Calculated properties

Formula  Space group  System  Functional  Remark  Result
bare Cu(111)  -  O atom (bonded to C; one of 6 alike) of intact adsorbed dicobalt hexacarbonyl tert-butylacetylene, coverage 0.67 per nm²  r2SCAN+rVV10  partly dissociated, with a bond stretched by over 18%  O-C bond distance 1.17 angstrom; perpendicular height above the outermost heavy atom of the adsorbate-free substrate 2.7 angstrom
amorphous oxide of In and Ga in the atomic ratio 1:2  -  O atom (bonded to 3 Ga; 2.58 Å from the defect) at an O vacancy holding one H (charge -1; as H on metal; the missing O was bonded to 1 In and 2 Ga; nearest metals Ga at 1.7 Å, Ga at 1.9 Å, In at 2.2 Å, In at 3.2 Å and Ga at 3.5 Å)  HSE06 on r2SCAN geometries  such values missed their lab check; a learned potential made the glass; the structure isn't a minimum in HSE06; metals trap two of the electrons, and in HSE06 such forms are almost never as stable as charge +1  ¹⁷O C_Q 6.89 MHz
vapor-phase conversion of IrH3F3 and AlH3 into IrH4F2 and AlH2F by exchange of ligands  -  -  transition-state theory with Eckart tunneling on CCSD(T)//ωB97X-D3(BJ)  not checked against measurements; in ωB97M-V at 300 °C it's limited by collisions, so only an upper bound; a species has a lower, rearranged form; overstated, as the saddle lies below the reactants; the pair may be trapped as a complex; strong spin-orbit coupling is left out; a species is a high-lying quartet, not what would really form; its basis overbinds saddles with such heavy atoms, so the barrier is probably too low  log10 of the high-pressure-limit rate constant (cm³ molecule⁻¹ s⁻¹) at 100 °C -9.4; log10 of the high-pressure-limit rate constant (cm³ molecule⁻¹ s⁻¹) at 200 °C -9.3; log10 of the high-pressure-limit rate constant (cm³ molecule⁻¹ s⁻¹) at 300 °C -9.3; log10 of the high-pressure-limit rate constant (cm³ molecule⁻¹ s⁻¹) at 400 °C -9.2
clean (10-10) surface of AlN  -  Cl atom (bonded to 2 Al of the surface) of the adsorbed product of the step TiCl4 → TiCl3* + Cl*, 1.08 nm⁻² coverage  HSE06 ΔSCF on r2SCAN+rVV10 geometries  not checked against measurements; the product may have lower forms  E_B(Cl 2p3/2) − E_B(Cl 2p3/2, Cl bonded to Ti in TiCl4 gas) -2.55 eV
amorphous In-Ga-Zn oxide (In:Ga:Zn = 3:1:1)  -  O atom (bonded to 2 In, 1 Ga and 1 Zn; 2.86 Å from the defect) at an O vacancy holding two H (charge 0; as two H on metals; the missing O was bonded to 1 In and 2 Ga; nearest metals Ga at 2.0 Å, Ga at 2.2 Å, In at 2.7 Å, In at 3.4 Å and In at 3.6 Å)  LAK on r2SCAN geometries  such values missed their lab check; a learned potential made the glass  ¹⁷O C_Q -2.04 MHz
4H-silicon carbide  P6_3mc  F-for-C substitution next to a Be-for-Si substitution, 4H polytype, charge 0, spin 1/2, on the hexagonal site of Si and the quasi-cubic site of C, about C1 symmetry, nucleus: Si with 4 C at 1.87 to 1.89 Å, 2.92 Å from the atom with the most spin  PBEsol on HSE06 geometries  this charge is never the stable one; the isotropic part lacks core polarization  isotropic hyperfine interaction with the ²⁹Si nucleus -42.1 MHz; b(²⁹Si) (A∥ = a + 2b) -1.66 MHz
P_C defect near the polar-face SiO2/4H-SiC interface  -  Si-coordinated site (CN = 4) in 4H-SiC, d = 1.2 Å from interface 1, (0001) Si face in contact with SiO2  HSE06  one site in one model; its depth differs with its charge  total spin moment in charge state -1 0.00 μB; nearest-neighbor distance of the P atom, to Si, charge state -1 2.185 angstrom; IAO partial charge on P (charge state -1) -0.33 e
amorphous Al2O3 between W(110) electrodes with 6.2 more O per nm²  -  O atom (bonded to 3 Al at 1.73 to 1.82 Å; 2.8 Å from the defect's centre; 3.3 Å into the amorphous Al2O3 from the electrode's outer plane) at N on O's site (1.2 Å outside the electrode's outer plane) in a stack  LAK ΔSCF on r2SCAN geometries  atoms' shifts narrowly missed their lab check; one small model of the interface; the stack has a lower, rebuilt form; the oxide's binding energies are probably too high  O 1s core-electron binding energy (CEBE) from the Fermi level, with one-line calibration to experiment 531.93 eV
Ge(100)-2×1 surface saturated with H–Ge–Ge–OH dimers, all oriented the same way within a row  -  surface O atom (bonded to Ge, and to Al of the adsorbate; level with the adsorbate-free surface's top heavy atom) beside the adsorbed product of the step O-H* + AlMe3 → O-AlMe2* + CH4, 0.78 nm⁻² coverage  PBEsol ΔSCF on r2SCAN+rVV10 geometries  its lab check passed, but had no case like this; the product may have lower forms  O 1s core ionization energy (relative to the vacuum level of the surface with no adsorbate, calibrated using one experimental peak) 534.40 eV
ordered Hf0.5Zr0.5O2  Pc  Ti-for-Hf substitution next to a Ga-for-Hf substitution, polar orthorhombic phase, Hf and Zr in alternate (001) planes, charge 0, spin 1/2, about C1 symmetry, nucleus: Hf with 7 O at 2.10 to 2.28 Å, 3.5 Å from the atom with the most spin  HSE06  hardly checked against measurements for such a metal; a lower, rearranged state exists; the isotropic part lacks core polarization  ¹⁷⁷Hf principal hyperfine coupling constant (smallest in magnitude) -13.1 MHz; ¹⁷⁷Hf A-tensor eigenvalue of intermediate magnitude -13.9 MHz; largest-magnitude principal value of the ¹⁷⁷Hf hyperfine tensor -14.7 MHz
amorphous indium gallium zinc oxide with an atomic ratio of In:Ga:Zn = 2:1:2  -  Zn atom (bonded to 4 O; 2.43 Å from the defect) at interstitial H (charge -1; as a hydroxyl; nearest metals Zn at 2.4 Å, In at 2.5 Å, Zn at 2.7 Å, In at 2.9 Å and In at 3.0 Å)  r2SCAN  not checked against measurements; a learned potential made the glass; it may ionize in a larger cell; metals trap two of the electrons, and in HSE06 such forms are almost never as stable as charge +1; without the cell's charged background, about 0.2 eV higher per unit of positive charge; with the core hole its sign may differ  initial-state Zn 1s core-level binding energy shift relative to the Zn average in the defect-free film 0.24 eV; ΔE_B(Zn 1s, initial state) with respect to the same site in the defect-free cell 0.35 eV
aqueous [Hg(NH2OH)2(H2O)3]²⁺  -  distorted square pyramidal, singlet, ligand bound by 2 amine N, protonated at O on N ×2; ligand, in any protonation state: hydroxylamine  ωB97M-V/SMD//B3LYP-D4 with no outer waters  -  IAO partial charge of Hg 1.37 e; average net charge per NH2OH ligand from IAO population analysis 0.20 e; average IAO charge per water ligand 0.08 e; intrinsic atomic orbital (IAO) charge of the most positive hydrogen 0.434 e
SnO2 (tin dioxide)  P4_2/mnm  rutile-type, [100] uniaxial tension, all other stress components relaxed  PBEsol  -  true stress σ at a tensile strain of 1% 1.11 GPa; true stress σ at a tensile strain of 2.5% 2.81 GPa; true stress σ at a tensile strain of 5% 5.75 GPa; true stress σ at a tensile strain of 7.5% 8.76 GPa; true stress σ at a tensile strain of 10% 11.7 GPa; true stress σ at a tensile strain of 12.5% 14.6 GPa
cubic indium oxide  -  Zn-for-In substitution next to a N-for-O substitution, charge +1, spin 1/2, on the In site with 6 O at a mean 2.19 Å, about C1 symmetry, nucleus: In with 5 O at 2.09 to 2.19 Å, 3.44 Å from the atom with the most spin  HSE06  the isotropic part lacks core polarization  indium-115 isotropic HFC constant -9.49 MHz; axial hyperfine parameter b for indium-115 (with A∥ = a + 2b) 1.53 MHz
a 6-atom W cluster on hydroxylated monoclinic HfO2(-111), with 2.3 terminal OH and 2.3 bridging OH per nm²  -  unreacted with the surface  r2SCAN+rVV10  this method missed its lab check; rests on an intact structure that is metastable against reacting with the surface; a lower structure may have been missed; the flat form isn't level  ΔE(upright or heaped − flat-lying) -2.90 eV
hydroxylated (101) face of α-cristobalite SiO2 with 4.9 OH nm⁻² present as single silanols  -  loss peak (mostly the O-H stretch of weakly hydrogen-bonded OH bonded to Si) in the infrared difference spectrum (after less before, reacting groups only, field normal to the surface, 20 cm-1 line width) of the step O-SiMe3* + SiH(NMe2)3 → O-SiH(NMe2)2* + SiMe3(NMe2) (earlier: SiMe3(NMe2) binds at O-H and loses NMe2 as HNMe2), cell area 1.6 nm²  r2SCAN+rVV10  not checked against measurements; the product may have lower forms  loss of infrared intensity per cell, expressed as that of a single line of equal height 17 km/mol
the aqueous conversion of [Bi(C6H5O2)(H2O)6]²⁺ (distorted pentagonal bipyramidal, singlet, ligand bound by 1 phenolic O, protonated at phenolic O) to [Bi(C6H5O2)(H2O)4]²⁺ (pentagonal pyramidal, singlet, ligand bound by 1 phenolic O and 1 phenolic OH, protonated at coordinated phenolic O)  -  balanced by liquid water; ligand, in any protonation state: catecholate  LC-ωPBE-D3(BJ)/SMD//B3LYP-D4 with no outer waters  not checked against measurements  standard Gibbs energy change at 25 °C -20.1 kJ mol⁻¹
the gas-phase oxidative addition Ru(CH2CHCHCH2)(CO)2 + GeH4 → RuH(CH2CHCHCH2)(GeH3)(CO)2  -  -  ωB97X-D3(BJ)  a species has a lower, rearranged form  distance in the product between the formerly bonded Ge and H atoms 4.04 angstrom; Mayer bond order (MBO) of the cleaved Ge–H bond in the product 0.00; r(Ru–Ge) for the bond formed in the product 2.50 angstrom; Mayer bond order of the new Ru-Ge bond in the product 0.74; r(Ru–H) for the bond formed in the product 1.62 angstrom; Mayer bond order of the new Ru-H bond in the product 0.75
uncovered (111) face of aluminum  -  O atom (in C3NiO3; bonded to C; one of 3 alike) of the adsorbed product of the step Ni(CO)4 → Ni(CO)3* + CO*, 0.91 nm⁻² coverage  r2SCAN+rVV10  the product may have lower forms  O-C bond distance 1.15 angstrom; perpendicular height above the outermost heavy atom of the adsorbate-free substrate 3.4 angstrom
SnF4 in its bulk form  I4/mmm  etch reaction SnF4(s) + 2 Hdmae(g) → SnF2(dmae)2(g) + 2 HF(g) (dmae = 2-dimethylaminoethoxide)  RPBE//r2SCAN+rVV10  only r2SCAN+rVV10 has a lab check's verdict  total reaction energy per atom removed 0.09 eV
F–Si(100)(2×1) with one Si–F bond per dimer atom  -  Si atom (in SiH2; bonded to 2 H, and to F and Si of the surface) of reacted Si2H6 (split into H4Si (with no bond to the surface) and FH2Si (with F from the slab, on Si)), 0.85 nm⁻² coverage  HSE06 ΔSCF on r2SCAN+rVV10 geometries  its lab check passed, but had no case like this; other products may be lower  Si 2p3/2 core ionization energy (relative to the vacuum level of the surface with no adsorbate, calibrated using one experimental peak) 107.26 eV; XPS chemical shift of Si 2p3/2 from the substrate component 1.54 eV
reactant complex of the gas-phase oxidative addition Rh(C2H4)Cp + PH3 → RhH(C2H4)(PH2)Cp  -  in the singlet electronic state  ωB97X-D3(BJ)  -  P–H distance (bond broken in the reaction) 1.41 angstrom; MBO of the P–H bond that breaks in the reaction 0.94; separation of the rhodium and phosphorus atoms between which the reaction forms a bond 2.19 angstrom; Rh-P MBO (bond formed on reaction) 0.88; separation of the rhodium and hydrogen atoms between which the reaction forms a bond 3.10 angstrom; Rh-H MBO (bond formed on reaction) 0.00
wurtzite GaN with Be on 8.33% of the cation sites and Hf on 8.33% of the cation sites  -  stress-free, one quasi-random Ga40Be4Hf4N48 cell  r2SCAN+rVV10  -  cell volume normalized per cation site 22.60 Å^3; ratio of the c to the a lattice parameter 1.616; average internal structural parameter u 0.3789
Sr/Mo-codoped ZrO2 in the antipolar Pbca phase, 6.25 cation% Sr and 6.25 cation% Mo  -  no applied stress, one SQS realization with cell contents Zr28Sr2Mo2O64  r2SCAN+rVV10  not checked against measurements  calculated band gap E_g (counting any defect levels) 2.11 eV